Crystal & System & Theory & Remark & Bulk-referenced electron affinity (negative polarization face) [eV] \\
\hline
a free-standing (011) film of 8 cation layers cut from polar orthorhombic (Pca21) Hf0.5Zr0.5O2 & polar axis c, Hf and Zr in alternate planes, with 3 HCl taken up on each face per 37 Å² cell & one-shot HSE06 on r2SCAN+rVV10 orbitals and geometries & not checked against measurements; it may have no barrier to the lower form; some molecules are loosely bound and turn easily; sensitive to the arrangement of H; only metastable; the k-mesh can miss a band edge & 3.41 \\